Computed values

La₂AgAl₃ (space group #8) by DFT (r2SCAN) → theoretical energy gap 0.00 eV
Fr2NaAmBr6 (space group Fm-3m) by r2SCAN+rVV10 → E_VBM − E_VBM(opposite spin) 0.98 eV, spin splitting between the conduction band edges 2.65 eV
TiNi₇Sb₂As₂ (space group #139), 121Sb Mössbauer spectrum by DFT (r2SCAN) → Sb isomer shift δ (vs. InSb) -0.57 mm/s, Sb quadrupole interaction eQV_zz -1.57 mm/s, V_zz(Sb) 3.58 ×10²¹ V/m², Sb-site field-gradient asymmetry parameter 0.00
Rb₄K₂Fe₂O₅ (space group #12) by r2SCAN+U → 4p-projected electron count per Rb site in the occupied bands 5.9, occupied Rb 4p band center relative to the valence band maximum -11.28 eV, 3p-projected electron count per K site in the occupied bands 5.9, occupied K 3p band center relative to the valence band maximum -13.36 eV, 3d-projected electron count per Fe site in the occupied bands 6.1, occupied Fe 3d band center relative to the valence band maximum -3.11 eV
TlBi3O4Br2 (space group Amm2) by DFT (r2SCAN) → Bi–O nearest-neighbor distance 2.20 Å, Tl–O nearest-neighbor distance 2.71 Å, Bi–Br nearest-neighbor distance 3.34 Å, Tl–Br nearest-neighbor distance 3.41 Å
BiCo₄O₈ (space group #12) by r2SCAN+U → energy above the convex hull 110 meV atom⁻¹, ρ_calc 6.29 g/cm3, formation energy with SOC -1.068 eV/atom
Fe₂Pt₂Cu₃ (space group #12) by DFT (r2SCAN) → resistivity–mean free path product along the worst axis 13.0 ×10⁻¹⁶ Ω m², transport spin polarization 59 %
Cs₅AmO₆ (space group #12) by DFT (r2SCAN) → modulus of the Am atomic spin moment with SO coupling 0.23 μ_B, total m_s (with SOC) 0.38 μB per formula unit
Cs₂PbO₂ (space group #2) by r2SCAN+rVV10 → B/G 2.26, longitudinal sound velocity 2.41 km s⁻¹, v_t 1.27 km s⁻¹, average acoustic velocity 1.42 km s⁻¹, Debye characteristic temperature 140 K, minimum lattice thermal conductivity 0.30 W/m·K
SrCa₂Ag₃ (space group #123) by DFT (r2SCAN) → V_zz(Sr) -2.73 ×10²¹ V/m², Sr-site field-gradient asymmetry parameter 0.00, magnitude of the Sr quadrupole coupling constant 20.1 MHz, highest Sr NQR frequency 3.36 MHz, V_zz(Ca) 0.85 ×10²¹ V/m², Ca-site field-gradient asymmetry parameter 0.00
Ba₃MgGa₄ (space group #59) by DFT (r2SCAN) → DOS at E_F 0.37 per eV per atom
TiTeSe (space group P21/m) by hybrid DFT (HSE06) → theoretical band gap including spin-orbit coupling 0.00 eV